{"compound": "(111) surface of silicon with one H atop every top-layer Si atom", "system": "etch step (*Si)SiCl3 + Cl(g) → *Si• + SiCl4(g) (Cl• breaking the last Si-Si back bond), 1.15 nm² cell", "method": "HSE06-D3(BJ)//r2SCAN+rVV10", "remark": "this method missed its lab check on barriers; a barrierless path may exist; a lower path may exist; semilocal DFT tends to lower or remove radicals' barriers; the saddle covers only part of the step; the saddle may be that of another motion", "overall activation barrier including product desorption (maximum energy increase from any state to a subsequent one) [eV]": 0.50}
{"compound": "amorphous HfO2 with 6.7 OH/nm²", "system": "reaction C6H11* + H2 → C6H12 + H* at a full inhibitor layer of 3-hexyne (bound by hexyne + H* → C6H11*; 2.5 per nm²), 1.19 nm² cell, gas at 10 Pa", "method": "transition-state theory on ωB97M-V//r2SCAN+rVV10", "remark": "r2SCAN+rVV10 missed its lab check on layers' densities and losses; a higher saddle may lie on the way; one patch of a glass that a learned potential made; with estimated vibrations", "decadic logarithm of the rate coefficient in s⁻¹ for reaction out of the adsorbed state at 250 °C": -19.5}